Calculated properties

baddeleyite-type HfO₂, defect pair of the H interstitial and substitutional Sr on the Hf site (Hᵢ–Sr_Hf), charge -1, atom: Sr with 7 O at 2.27 to 2.46 Å and 1 H at 2.76 Å, part of the defect / r2SCAN / Bader charge of Sr (ground state): 1.58 e
hexagonal La2O3 in P-3m1, Sr on La's site next to a vacancy of O, charge +1, on the O site with 4 La at 2.37 to 2.45 Å, atom: Sr with 6 O at 2.44 to 2.68 Å, part of the defect / r2SCAN / Bader charge of Sr (ground state): 1.56 e